First-principles data

PBEsol gives the SnS-type monolayer PbSnS₂ with Sn and S in the upper half and Pb and S in the lower half (relaxed from a polar start) (remark: not checked against measurements) a valence band maximum relative to the vacuum above of -4.641 eV and a conduction band minimum relative to the vacuum above of -3.364 eV.

rev-vdW-DF2 with spin-orbit coupling predicts that an antiparallel bilayer of CdI2-type ZnBr2 on HfSe2 in AbC AcB stacking (sites lettered from the bottom, anions in capitals, strained to a common lattice) (remark: not checked against measurements) has a valence band maximum relative to the vacuum above (at Γ) of -5.374 eV, a share of the valence band maximum on layer 1 from the bottom of 100 %, a share of the valence band maximum on layer 2 from the bottom of 0.00 %, a conduction band minimum relative to the vacuum above (at M) of -5.045 eV, a share of the conduction band minimum on layer 1 from the bottom of 100 % and a share of the conduction band minimum on layer 2 from the bottom of 0.00 %.

rev-vdW-DF2 gives an anti-aligned MgBr₂-on-HfSe₂ bilayer in the AbC BaC registry (sites lettered from the bottom, anions in capitals, strained to a common lattice) (remark: not checked against measurements) a valence band maximum relative to the vacuum above of -5.672 eV and a conduction band minimum relative to the vacuum above of -5.064 eV.

LDA predicts that α-In₂Se₃-type Ga₂Se₂Te QL, atomic order Se-Ga-Te-Ga-Se (bottom first) (relaxed from a polar start, fourfold metal below and sixfold above) (remark: not checked against measurements; rough, as the gap is nearly or fully closed; the polar form is unstable; another form is lower than the polar one) has a valence band maximum relative to the vacuum above of -5.045 eV and a conduction band minimum relative to the vacuum above of -5.270 eV.

rev-vdW-DF2 with spin-orbit coupling gives a 5-layer stack of H-MoTe2 in AbA BcB CaC AbA CaC stacking (sites lettered from the bottom, anions in capitals) (remark: not checked against measurements) a valence band maximum relative to the vacuum above (at K) of -4.898 eV, a share of the valence band maximum on layer 1 from the bottom of 0.00 %, a share of the valence band maximum on layer 2 from the bottom of 0.00 %, a share of the valence band maximum on layer 3 from the bottom of 2 %, a share of the valence band maximum on layer 4 from the bottom of 96 % and a share of the valence band maximum on layer 5 from the bottom of 2 %.

HSE06 on r²SCAN+rVV10 geometries predicts that a bilayer of GaSe-type GaInS2 (S-Ga-In-S from the bottom) on ZrS2 in AbC AccA stacking (sites lettered from the bottom, anions in capitals, strained to a common lattice) (remark: not checked against measurements) has a valence band maximum relative to the vacuum above (at 0.21 of the way from Γ to K) of -7.087 eV, a share of the valence band maximum on layer 1 from the bottom of 11 %, a share of the valence band maximum on layer 2 from the bottom of 89 %, a conduction band minimum relative to the vacuum above (at M) of -5.534 eV, a share of the conduction band minimum on layer 1 from the bottom of 99 % and a share of the conduction band minimum on layer 2 from the bottom of 1 %.

PBEsol with spin-orbit coupling gives single-layer NbOBr₂ with the NbOI₂-type structure (at +2% strain along the halogen-bridged axis with the other axis held, relaxed from a polar start) (remark: not checked against measurements) a valence band maximum relative to the vacuum above (at X) of -5.588 eV and a conduction band minimum relative to the vacuum above (at Y) of -4.863 eV.

r²SCAN+rVV10 predicts that monolayer SnSe2 on a polar monolayer of α-In2Se3-type Al2Se3 (1×1 on 1×1 cells, the polar layer strained to fit, the polar layer's dipole away from SnSe2, which lies on its sixfold side) (remark: not checked against measurements) has a valence band maximum relative to the vacuum above (at 0.25 of the way from Γ to M) of -6.347 eV, a share of the valence band maximum on layer 1 from the bottom of 0.00 %, a share of the valence band maximum on layer 2 from the bottom of 100 %, a conduction band minimum relative to the vacuum above (at M) of -5.229 eV, a share of the conduction band minimum on layer 1 from the bottom of 6 % and a share of the conduction band minimum on layer 2 from the bottom of 94 %.

rev-vdW-DF2 gives a bilayer of GaSe-type Ga2SSe (S-Ga-Ga-Se from the bottom) on HfS2 in AbC BaaB stacking (sites lettered from the bottom, anions in capitals, strained to a common lattice) (remark: not checked against measurements) a valence band maximum relative to the vacuum above of -6.030 eV and a conduction band minimum relative to the vacuum above of -5.092 eV.

HSE06 on r²SCAN+rVV10 geometries gives the bilayer with SnSe₂ below and SnSSe above, AbC AcB stacking, SnSSe layered S-Sn-Se from the bottom (sites lettered from the bottom, anions in capitals, strained to a common lattice) (remark: not checked against measurements) a valence band maximum relative to the vacuum above (at 0.24 of the way from Γ to M) of -6.151 eV, a share of the valence band maximum on layer 1 from the bottom of 100 %, a share of the valence band maximum on layer 2 from the bottom of 0.00 %, a conduction band minimum relative to the vacuum above (at M) of -4.964 eV, a share of the conduction band minimum on layer 1 from the bottom of 11 % and a share of the conduction band minimum on layer 2 from the bottom of 89 %.

optB86b-vdW predicts that a 4-layer stack of GaS in AbbA CaaC AbbA BccB stacking (sites lettered from the bottom, anions in capitals) (remark: not checked against measurements) has a valence band maximum relative to the vacuum above of -5.903 eV and a conduction band minimum relative to the vacuum above of -4.121 eV.

r²SCAN+rVV10 predicts that a bilayer of H-MoSeTe (Se-Mo-Te from the bottom) on H-MoSeTe (Te-Mo-Se from the bottom) in AbA BaB stacking (sites lettered from the bottom, anions in capitals) (remark: not checked against measurements) has a valence band maximum relative to the vacuum above (at Γ) of -4.399 eV, a share of the valence band maximum on layer 1 from the bottom of 50 %, a share of the valence band maximum on layer 2 from the bottom of 50 %, a conduction band minimum relative to the vacuum above (at K) of -3.572 eV, a share of the conduction band minimum on layer 1 from the bottom of 50 % and a share of the conduction band minimum on layer 2 from the bottom of 50 %.

HSE06 on r²SCAN+rVV10 geometries gives BP on MoSSe (Se-Mo-S from the bottom) in AbA Ca stacking (sites lettered from the bottom, anions in capitals, strained to a common lattice) (remark: not checked against measurements) a valence band maximum relative to the vacuum above (at K) of -5.500 eV, a share of the valence band maximum on layer 1 from the bottom of 4 %, a share of the valence band maximum on layer 2 from the bottom of 96 %, a conduction band minimum relative to the vacuum above (at K) of -4.153 eV, a share of the conduction band minimum on layer 1 from the bottom of 100 % and a share of the conduction band minimum on layer 2 from the bottom of 0.00 %.

HSE06 on r²SCAN+rVV10 geometries gives an SnS-type monolayer of SnSiSeTe (Si and Se above, Sn and Te below) (relaxed from a polar start) (remark: not checked against measurements; another form is lower than the polar one) a valence band maximum relative to the vacuum above (at 0.80 of the way from Γ to X) of -5.488 eV and a conduction band minimum relative to the vacuum above (at Y) of -4.253 eV.

HSE06 on r²SCAN+rVV10 geometries gives a bilayer of GaSe-type Ga2SeTe (Se-Ga-Ga-Te from the bottom) in AbbA BaaB stacking (sites lettered from the bottom, anions in capitals) (remark: not checked against measurements) a valence band maximum relative to the vacuum above (at Γ) of -5.255 eV, a share of the valence band maximum on layer 1 from the bottom of 100 %, a share of the valence band maximum on layer 2 from the bottom of 0.00 %, a conduction band minimum relative to the vacuum above (at Γ) of -3.548 eV, a share of the conduction band minimum on layer 1 from the bottom of 20 % and a share of the conduction band minimum on layer 2 from the bottom of 80 %.

rev-vdW-DF2 gives a bilayer of α-In2Se3-type Ga2Te3 (fourfold side down) in AbBcA CaAbC stacking (sites lettered from the bottom, anions in capitals) (remark: not checked against measurements; rough, as the gap is nearly or fully closed; a layer's own planes slip at some shifts, so it may keep its form only by symmetry) a valence band maximum relative to the vacuum above of -5.274 eV and a conduction band minimum relative to the vacuum above of -5.336 eV.

rev-vdW-DF2 predicts that an untwisted (0°) bilayer of MgCl₂ atop SnS₂ with the bottom-to-top stacking sequence AbC BcA (sites lettered from the bottom, anions in capitals, strained to a common lattice) (remark: not checked against measurements) has a valence band maximum relative to the vacuum above of -6.819 eV and a conduction band minimum relative to the vacuum above of -5.357 eV.

PBEsol with spin-orbit coupling predicts that Al₂SeTe₂ quintuple layer of α-In₂Se₃ type (Te-Al-Te-Al-Se from the top) (relaxed from a polar start, fourfold metal below and sixfold above) (remark: not checked against measurements; rough, as the gap is nearly or fully closed; another form is lower than the polar one) has a valence band maximum relative to the vacuum above (at Γ) of -5.087 eV and a conduction band minimum relative to the vacuum above (at Γ) of -5.019 eV.

optB86b-vdW predicts that a ZrSSe (S-Zr-Se from the bottom) on SnSe₂ bilayer with both layers on AbC sites (sites lettered from the bottom, anions in capitals, strained to a common lattice) (remark: not checked against measurements) has a valence band maximum relative to the vacuum above of -5.980 eV and a conduction band minimum relative to the vacuum above of -5.451 eV.

r2SCAN predicts that Ga₂SSe₂ quintuple layer of α-In₂Se₃ type (Se-Ga-Se-Ga-S from the top) (relaxed from a polar start, fourfold metal below and sixfold above) (remark: not checked against measurements) has a valence band maximum relative to the vacuum above of -6.234 eV and a conduction band minimum relative to the vacuum above of -5.138 eV.

r²SCAN+rVV10 gives a parallel bilayer of Bi2SeTe2 in AbCaB AbCaB stacking (sites lettered from the bottom, anions in capitals) (remark: not checked against measurements) a valence band maximum relative to the vacuum above (at 0.08 of the way from Γ to K) of -5.444 eV, a share of the valence band maximum on layer 1 from the bottom of 50 %, a share of the valence band maximum on layer 2 from the bottom of 50 %, a conduction band minimum relative to the vacuum above (at Γ) of -4.535 eV, a share of the conduction band minimum on layer 1 from the bottom of 50 % and a share of the conduction band minimum on layer 2 from the bottom of 50 %.

HSE06 on r²SCAN+rVV10 geometries gives a SnS-type single-layer SnGeSSe (top sublayer Ge + Se, bottom sublayer Sn + S) (relaxed from a polar start) (remark: not checked against measurements) a valence band maximum relative to the vacuum above (at 0.80 of the way from Γ to X) of -5.263 eV and a conduction band minimum relative to the vacuum above (at 0.81 of the way from Γ to Y) of -3.410 eV.

rev-vdW-DF2 predicts that monolayer SnSe2 on a polar monolayer of α-In2Se3-type In2Te3 (2×2 on √3×√3 cells, rotated by 30°, the polar layer strained to fit, the polar layer's dipole towards SnSe2, which lies on its fourfold side) (remark: not checked against measurements; rough, as the gap is nearly or fully closed) has a valence band maximum relative to the vacuum above of -5.442 eV and a conduction band minimum relative to the vacuum above of -5.530 eV.

optB86b-vdW gives the bilayer with PtSe₂ below and SnSSe above, AbC BaC stacking, SnSSe layered S-Sn-Se from the bottom (sites lettered from the bottom, anions in capitals, strained to a common lattice) (remark: not checked against measurements) a valence band maximum relative to the vacuum above of -5.564 eV and a conduction band minimum relative to the vacuum above of -5.216 eV.

PBEsol with spin-orbit coupling gives a single layer of NbOI₂-structured NbOFCl with Cl and F alternating on the bridging sites and the metal atoms paired across Cl (relaxed from a polar start) (remark: not checked against measurements; another form is lower than the polar one) a valence band maximum relative to the vacuum above (at X) of -5.632 eV and a conduction band minimum relative to the vacuum above (at Y) of -5.037 eV.

r²SCAN+rVV10 gives an SnS-type monolayer of SiGeTe2 (Si and Te above, Ge and Te below) (relaxed from a polar start) (remark: not checked against measurements; another form is lower than the polar one) a valence band maximum relative to the vacuum above (at 0.72 of the way from Γ to X) of -4.096 eV and a conduction band minimum relative to the vacuum above (at 0.85 of the way from Γ to Y) of -3.438 eV.

HSE06 on r²SCAN+rVV10 geometries gives an AbA–BcB–AbA–CaC–BcB–CaC-stacked 6-layer WSe₂ slab (sites lettered from the bottom, anions in capitals) (remark: not checked against measurements) a valence band maximum relative to the vacuum above (at Γ) of -5.181 eV, a share of the valence band maximum on layer 1 from the bottom of 9 %, a share of the valence band maximum on layer 2 from the bottom of 38 %, a share of the valence band maximum on layer 3 from the bottom of 35 %, a share of the valence band maximum on layer 4 from the bottom of 14 % and a share of the valence band maximum on layer 5 from the bottom of 3 %.

HSE06 on r²SCAN+rVV10 geometries predicts that the bilayer with SnS₂ below and HfSSe above, AbC BaC stacking, HfSSe layered S-Hf-Se from the bottom (sites lettered from the bottom, anions in capitals, strained to a common lattice) (remark: not checked against measurements) has a valence band maximum relative to the vacuum above (at Γ) of -6.333 eV, a share of the valence band maximum on layer 1 from the bottom of 0.00 %, a share of the valence band maximum on layer 2 from the bottom of 100 %, a conduction band minimum relative to the vacuum above (at M) of -4.999 eV, a share of the conduction band minimum on layer 1 from the bottom of 99 % and a share of the conduction band minimum on layer 2 from the bottom of 1 %.

rev-vdW-DF2 with spin-orbit coupling gives the bilayer with ZrS₂ below and HfSSe above, AbC AcB stacking, HfSSe layered S-Hf-Se from the bottom (sites lettered from the bottom, anions in capitals, strained to a common lattice) (remark: not checked against measurements) a valence band maximum relative to the vacuum above (at Γ) of -5.750 eV, a share of the valence band maximum on layer 1 from the bottom of 0.00 %, a share of the valence band maximum on layer 2 from the bottom of 100 %, a conduction band minimum relative to the vacuum above (at M) of -5.426 eV, a share of the conduction band minimum on layer 1 from the bottom of 99 % and a share of the conduction band minimum on layer 2 from the bottom of 1 %.

r²SCAN+rVV10 predicts that a bilayer of HfSSe (S-Hf-Se from the bottom) on HfSSe (Se-Hf-S from the bottom) in AcB AcB stacking (sites lettered from the bottom, anions in capitals) (remark: not checked against measurements) has a valence band maximum relative to the vacuum above (at Γ) of -6.138 eV, a share of the valence band maximum on layer 1 from the bottom of 50 %, a share of the valence band maximum on layer 2 from the bottom of 50 %, a conduction band minimum relative to the vacuum above (at M) of -5.061 eV, a share of the conduction band minimum on layer 1 from the bottom of 50 % and a share of the conduction band minimum on layer 2 from the bottom of 50 %.

rev-vdW-DF2 predicts that a bilayer of H-WSTe (S-W-Te from the bottom) on H-WSTe (Te-W-S from the bottom) in AbA BcB stacking (sites lettered from the bottom, anions in capitals) (remark: not checked against measurements) has a valence band maximum relative to the vacuum above of -3.839 eV and a conduction band minimum relative to the vacuum above of -3.403 eV.

r2SCAN gives an NbOI2-type monolayer of TaOFCl (F above, Cl below) (relaxed from a polar start) (remark: not checked against measurements; it has no polar well) a valence band maximum relative to the vacuum above of -6.316 eV and a conduction band minimum relative to the vacuum above of -5.456 eV.